gas-phase protolysis Pt(MeCp)(CH3)(NH2)2 + NH3 → Pt(MeCp)(NH2)3 + CH4
functional: ωB97X-D3(BJ)
remark: a ground state's spin is unsure
r_Pt–N (new bond in product 1): 2.01 Å
Pt–N Mayer bond order in the first product (new bond): 0.87
Hirshfeld atomic charge of platinum in product 1: 0.58 e